Computed values

Compound, Space group, Case, Method, Remark, Result
β-Ga2O3, C2/m, "P on O's site, on the O site with 3 Ga neighbours at a mean 1.91 Å, net spin 1 μB at charge +2 and 0 μB at charge +1, in a metastable form at charge +1", hybrid DFT (HSE06), one charge is never the lowest (negative U); such energies were too low in their lab check, "photon energy of vertical emission on electron capture at charge +2, if radiative 0.89 eV; vertical optical transition energy for electron ionization at q = +1 3.22 eV"
vacant Si site near the interface of SiO2 on 4H-SiC(1-100), -, "5.5 Å past interface 1 into 4H-SiC, position bonded to 4 carbon atoms", hybrid DFT (HSE06), one site in one model; the defect moves or rebonds away from this site; this method missed its lab check, "Fermi contact term of the C-13 hyperfine interaction on the highest-spin-density atom, charge state 0 61.8 MHz"
a-GaZnO (Ga:Zn = 1:2), -, "Zn atom (bonded to 4 O; 3.58 Å from the defect) at an O vacancy holding one H (charge +1; as H on metal; the missing O was bonded to 1 Ga and 2 Zn; nearest metals Ga at 1.8 Å, Zn at 1.9 Å, Zn at 2.4 Å, Zn at 3.3 Å and Zn at 3.4 Å)", LAK on r2SCAN geometries, such values missed their lab check; a learned potential made the glass, ⁶⁷Zn C_Q -24.4 MHz
hydrogen-terminated germanium (111) with one Ge-H bond per top-layer atom, -, "etch step (*Ge)GeBr3 + H2O(g) → *GeH + GeBr3(OH)(g) (H2O breaking the last Ge-Ge back bond), in-plane cell area of 1.25 nm²", RPBE//r2SCAN+rVV10, not checked against measurements, adsorption energy of the pre-reaction complex (negative if exothermic) 0.03 eV; overall reaction energy (isolated reactants to isolated products) 0.19 eV; relative energy of the adsorbed product state (separated reactants = 0) 0.37 eV; desorption energy of the gas-phase product -0.18 eV
alpha-Al2O3, R-3c, "aluminum vacancy neighboring a germanium-for-aluminum substitution (V_Al–Ge_Al), lowest-energy configuration for each charge state", DD-r2SCAN, the supercell may bias an open shell's anisotropy; not checked against measurements, "slope of defect formation energy vs. (001) biaxial tensile strain, charge state -1, Fermi level at VBM -125 meV/%; lowest slope of formation energy vs. tensile strain among defect orientations, uniaxial stress along [100], charge -1, Fermi level at the valence band maximum -56 meV/%; formation energy change per unit tensile strain under [100] uniaxial stress, highest value over orientations, q = -1, E_F at the valence band maximum -34 meV/%"
"In-Ga-Zn oxide (amorphous, 2:1:2 metal atomic ratio)", -, "Zn atom (bonded to 4 O at 1.94 to 2.05 Å) (the higher in coupling of 2 such), quenched structure 5, no defects", HSE06 on r2SCAN geometries, such values missed their lab check; a learned potential made the glass, ⁶⁷Zn C_Q 25.1 MHz
reaction Ru(Cp)* → Ru(cyclo[CCHCHCHCH])* + H* on Al/Ru-terminated RuAl(110), -, -, harmonic transition-state theory on RPBE//rev-vdW-DF2, -, decadic logarithm of the forward rate coefficient in s⁻¹ at 200 °C 1.0; decadic logarithm of the forward rate coefficient in s⁻¹ at 300 °C 3.0; decadic logarithm of the forward rate coefficient in s⁻¹ at 400 °C 4.4
orthorhombic TiSi2, Cmcm, "Os dissolved, chemical potentials bounded by the elemental phases or spontaneous vacancy formation, competing compounds not considered", DFT (r2SCAN), not checked against measurements, "equilibrium E_a for interstitial diffusion from the ground-state site, Ti-rich 5.11 eV; equilibrium E_a for interstitial diffusion from the ground-state site, Si-rich 4.40 eV"
"hydroxylated hexagonal La2O3(0001), with 10.0 OH per nm²", -, "band of the O-H stretch of weakly hydrogen-bonded OH bonded to three La (the higher in wavenumber of 2 such; one mode per cell) at the reacting site before the step O-HfCl3* + H2O → O-HfCl2(OH)* + HCl (earlier: HfCl4 binds at O-H and loses Cl as HCl), 1.2 nm² cell", r2SCAN+rVV10, one of several forms of this termination, mean internuclear distance r of the bonds taking part in the stretch 0.966 Å; bond-projected interatomic force constant in Cartesian coordinates 48.1 eV/Å²; H···Cl hydrogen-bond length 2.78 Å
a-HfO2 on a-InGaZn4O7, -, "O atom (bonded to 1 Ga at 1.95 Å, 1 Zn at 2.09 Å and 2 Hf at 2.24 to 2.27 Å; 2.8 Å from the defect's centre; 0.3 Å into the amorphous HfO2 from the interface) at a Zn vacancy with added H (charge +2; spin moment 1 μB; 2.5 Å into the amorphous InGaZn4O7 from the interface) in a stack", HSE06 ΔSCF, atoms' shifts narrowly missed their lab check; one small model of the interface; the mean of any spin-split line; includes a wider rearrangement of the stack; atoms move off their sites; the passivant doesn't stay bonded at the defect, "ΔBE (O 1s, same atom, with defect minus without) 0.74 eV"
AlN, -, "native nitrogen interstitial neighboring an yttrium-for-aluminum substitution (N_i–Y_Al), net charge -3 e", DFT (r2SCAN), -, "Q_N (Bader, single atom at r = 1.1 Å from the defect centre) -2.30 e; Q_N (Bader, single atom at r = 2.1 Å from the defect centre) -2.32 e; mean Bader charge on 2 N atoms at 2.3 Å from the defect centre -2.28 e; mean Bader charge on 4 Al atoms at 2.3 Å from the defect centre 2.42 e; mean Bader charge on 2 N atoms at 3.0 Å from the defect centre -2.36 e; Q_N (Bader, single atom at r = 3.1 Å from the defect centre) -2.39 e"
B4 ZnO, -, "Tc on Zn's site, charge +3, spin 1, about C3v symmetry, nucleus: O with 1 Tc at 1.98 Å and 3 Zn at 2.09 Å, 1.98 Å from the atom with the most spin", PBEsol on HSE06 geometries, -, ¹⁷O isotropic hyperfine coupling constant -1.46 MHz; ¹⁷O dipolar hyperfine coupling T (A∥ = a_iso + 2T) 4.80 MHz; ¹⁷O quadrupole coupling constant -2.00 MHz; integrated spin magnetization in the atom's Voronoi volume 0.123 electrons
orthorhombic (Pca2_1) Hf0.5Zr0.5O2(001) ferroelectric capacitor with W(110) electrodes at zero bias, -, "8 cation planes, ordered alloy, bcc W strained to the film, abrupt single-domain model, polarization relative to cubic fluorite, pointing from bottom to top, one extra O atom between cation planes 6 and 7 from the bottom, one per 79 Å², neutral cell", r2SCAN+rVV10, not checked against measurements; the added atom left the layer that it was put in, "incorporation energy of the added O relative to O2 at 0 K, uncorrected -2.61 eV; defect-to-bottom-electrode electron transfer (Bader, electrode atoms only) -0.12; electron donation from the defect to the top electrode (TE) atoms by Bader partitioning -0.53; Bader charge of the added O -1.26 e"
"In-Ga-Zn oxide (amorphous, 4:2:3 metal atomic ratio)", -, "H atom (neighbours Zn at 1.64 Å (which has 3 O), Zn at 1.89 Å (3 O); nearest O at 2.58 and 2.69 Å) at an O vacancy holding one H (charge -1; as H on metal; the missing O was bonded to 1 In, 1 Ga and 2 Zn; nearest metals Zn at 1.6 Å, Ga at 1.7 Å, Zn at 2.0 Å, In at 2.6 Å and Zn at 3.2 Å)", DFT (r2SCAN), "such values missed their lab check, which had only other elements; a learned potential made the glass; it may ionize in a larger cell; metals trap two of the electrons, and in HSE06 such forms are almost never as stable as charge +1", nuclear quadrupole coupling constant C_Q of ²H 0.051 MHz; electric-field-gradient (EFG) asymmetry η 0.32
GaN(0001) with three F for every four top Ga atoms, -, "ligand transfer F* + AlCl(CH3)2 → CH3* + AlFCl(CH3), which hands CH3 to a top Ga atom (originally bonded to 3 N and 3 F), cell area 1.40 nm²", r2SCAN+rVV10, not checked against measurements; other bonds change too; the polar slab has an unscreened field, "adsorption energy of the unreacted molecule (negative = exothermic) -3.16 eV; overall reaction energy, separated reactants to separated products -0.82 eV; E_des of the gaseous product 3.65 eV"
"Hf0.5Zr0.5O2:(Mg,W) in the polar Pca2₁ phase, on 3.12% and 3.12% of cation sites respectively", -, "zero pressure, single Hf15Zr15MgWO64 SQS realization, uniform (no nucleation or domain walls) switching via Pbcm with through-plane O displacement past the cations", r2SCAN+rVV10, -, mean anion displacement relative to the cations 0.703 Å; path-averaged dynamical charge of the anion -2.03 e
"In-Ga-Zn oxide (amorphous, 3:2:1 metal atomic ratio)", -, "O atom (neighbours Ga at 1.82 Å (which has 4 O), Zn at 1.97 Å (4 O), In at 2.07 Å (5 O)), undefected host, quenched structure no. 2, broadening width 1 eV, energies corrected to reproduce the experimental peak in ZnO", r2SCAN with half a core hole, such values missed their lab check; a learned potential made the glass, "O K-edge XANES onset energy at σ = 0.25 Mb 532.42 eV; centre of gravity of the oxygen K-edge X-ray absorption spectrum over 528–548 eV 538.73 eV; X-ray absorption peak energy E_p (O K edge, 1st of 3 peaks) 535.6 eV; O K-edge absorption peak energy (2nd of 3 peaks) 537.9 eV; hν at O K-edge XAS peak 3 of 3 542.7 eV"
a-InZnO (In:Zn = 1:1), -, "O atom (bonded to 3 In and 1 Zn; 3.78 Å from the defect) at interstitial H (charge +1; as a hydroxyl; nearest metals Zn at 2.5 Å, Zn at 2.5 Å, In at 2.7 Å, In at 3.0 Å and In at 3.0 Å)", HSE06 on r2SCAN geometries, such values missed their lab check; a learned potential made the glass, nuclear quadrupole coupling constant C_Q of ¹⁷O 4.06 MHz
"(-111) surface of monoclinic ZrO2, hydroxylated with 4.5 bridging OH per nm²", -, "reaction O-AlMe(OiPr)* + H2O → O-Al(OH)(OiPr)* + CH4 (co-reactant's ligand exchange; following O-H* + AlMe2(OiPr) → O-AlMe(OiPr)* + CH4; the grafted Al is bonded to two O of the surface), simulation cell of area 1.33 nm²", r2SCAN+rVV10, -, TS bond length of the new H-C bond 1.46 Å; TS bond length of the new Al-O bond 2.12 Å; TS bond length of the scissile O-H bond 1.16 Å; TS bond length of the scissile Al-C bond 2.13 Å; lower bound on the magnitude of the unstable-mode frequency at the transition state 890 cm⁻¹
ordered Hf0.5Zr0.5O2, Pc, "carbon-for-oxygen substitution neighboring a carbon-for-oxygen substitution (C_O–C_O), polar orthorhombic phase, Hf and Zr in alternate (001) planes, charge +4, at a 4-fold site of O, C1 symmetry, local vibrational mode: the 3rd highest of 4", PBEsol at r2SCAN's lattice, "its lab check passed, but had no case like this; the structure may be metastable in r2SCAN", harmonic vibrational frequency 930 cm⁻¹
"thermal ALD of Ni onto the Ni(111) surface, Ni(CH2CHCH2)Cp pulse then NH3 pulse", -, "doses: 10 Pa for 2 s then 100 Pa for 10 s, with 5 s purges", a mean-field microkinetic model on rev-vdW-DF2 (worse than guessing on published processes), "this model missed its lab check; the model has no sink for the precursor's carbon, so any that stays limits growth; saturation is unsure, as dense layers rebuild the surface; no growth of Ni, with solid C favoured; that may be false, as this functional puts deposition too far uphill", net growth per cycle (GPC) of Ni at 100 °C 0.00 atoms/nm²; net growth per cycle (GPC) of Ni at 200 °C 0.00 atoms/nm²; net growth per cycle (GPC) of Ni at 300 °C 0.00 atoms/nm²
amorphous In-Ga-Zn oxide (In:Ga:Zn = 1:3:6), -, "O atom (neighbours Zn at 1.96 Å (which has 4 O), Zn at 2.00 Å (4 O), Zn at 2.05 Å (4 O), Zn at 2.19 Å (4 O), In at 2.60 Å (6 O)), defect-free, quenched sample 5", r2SCAN ΔSCF, not checked against measurements; a learned potential made the glass, ΔBE(O 1s) relative to the O mean in the defect-free film 0.14 eV
initially clean asymmetric-dimer Si(100)-p(2×2) with H added to a coverage of 1.7 × 10¹⁴ atoms/cm², -, "recoil ejection of H from the surface, single trajectory, topmost H bonded to 1 surface Si atom and given 3.689 eV of kinetic energy along the outward normal, 1.18 nm² supercell, T = 0 K", r2SCAN molecular dynamics, -, magnetisation integrated within the H's atomic spheres at t = 2.14 fs 0.00 μ_B; magnetisation integrated within the H's atomic spheres at t = 4.95 fs 0.00 μ_B; magnetisation integrated within the H's atomic spheres at t = 9.16 fs 0.32 μ_B; magnetisation integrated within the H's atomic spheres at t = 15.16 fs 0.36 μ_B
the gas-phase ion-pair formation e⁻ + ScEt2(OH) → ScEt(OH)⁺ + C2H5⁻ + e⁻, -, -, ωB97M-V//ωB97X-D3(BJ), not checked against measurements, thermodynamic threshold energy at 0 K 8.65 eV